DFT results

Crystal  Symmetry  System  Theory  Remark  Result
CH2C(CH)O on the (001) face of Al/Cu-terminated η2-CuAl in the b < c < a setting  -  -  optB88-vdW//rev-vdW-DF2  the same calculation in rev-vdW-DF2 missed its lab check  formation energy (against CH4(g), H2O(g) and H2(g)) 1.99 eV
monoclinic zirconium oxide  -  defect pair of a substitutional Cl impurity at the O site and an interstitial H atom, charge +1, spin 1/2, on the O site with 3 Zr at a mean 2.09 Å, about C1 symmetry, nucleus: Zr with 6 O at 2.11 to 2.27 Å and 1 Cl at 2.44 Å, with the most spin  PBEsol on HSE06 geometries  hardly checked against measurements for such a metal; this charge is never the stable one; much of the isotropic part may be the PAW potential's error; the isotropic part is numerically unsure by about 3 MHz; the orbital term is left out, and may be large; the isotropic part lacks core polarization  isotropic ⁹¹Zr hyperfine coupling a 50.7 MHz
Ga-Zn-O in the amorphous phase (Ga:Zn at. ratio 5:1)  -  O atom (bonded to 2 Ga and 1 Zn; 3.12 Å from the defect) at interstitial H (charge -1; as a hydroxyl; nearest metals Ga at 2.5 Å, Zn at 2.5 Å, Ga at 2.6 Å, Ga at 2.7 Å and Ga at 2.9 Å)  r²SCAN  such values missed their lab check; a learned potential made the glass; metals trap two of the electrons  quadrupole coupling C_Q of ¹⁷O 6.11 MHz; field-gradient asymmetry η 0.10
Al–As bond cleavage in AlCl2(H2O)-AsH2 (a cluster model of AlAs) by HBr in aqueous solution  -  3 extra explicit H2O, [etchant] = 1 M (pre-associated), not the lowest path found, metal first coordinates the incoming group  ωB97M-V/C-PCM//B3LYP-D4  this method missed its lab check; the metal has fewer neighbors than in many solids, so may react far more easily than its film; the metal may hold too few waters; ωB97M-V's barriers on metals are below measured ones  Gibbs energy barrier at 25 °C (largest rise from the reactants or any minimum reached first) 46.0 kJ/mol
InMe3 adsorbed on bare Re(0001)  -  coverage 0.95 per nm², reacted: split into InCH3 (on Re) and 2 × CH3 (on Re), 2 In-C bonds opened  r2SCAN+rVV10  -  nonlocal dispersion term of the adsorption energy -0.74 eV
iridium  No. 225  Cu-O complex (substitutional Cu and off-center substitutional O on two Ir sites), supercell with 108 lattice sites  PBEsol on rescaled r2SCAN geometries  the same calculation in r2SCAN missed its lab check on indium's pairs in Cu and Ag; may include binding to the vacancy beside O  binding energy (of the most stable configuration found, positive if they attract) 0.221 eV
In-Ga-O in the amorphous phase (In:Ga at. ratio 3:1)  -  O atom (bonded to 4 In; 2.98 Å from the defect) at interstitial H (charge +1; as a hydroxyl; nearest metals Ga at 2.4 Å, In at 2.6 Å, In at 2.7 Å, In at 2.8 Å and In at 3.1 Å)  LAK on r2SCAN geometries  such values missed their lab check; a learned potential made the glass  quadrupole coupling C_Q of ¹⁷O 2.67 MHz
elementary step SiH3CH3* → CH3* + SiH3* over the Si termination of NbSi2(10-12) in the presence of preadsorbed iodine (5.2 atoms/nm²)  -  surface cell area 1.53 nm²  harmonic transition-state theory on RPBE//rev-vdW-DF2  the surface itself rearranges; the layer rearranges into a higher form than its reference, and a lower one may exist; a lower path, on which other bonds change too, may exist  log10 of the reaction probability per collision from the gas (300 °C, if the layer doesn't block it) -26.9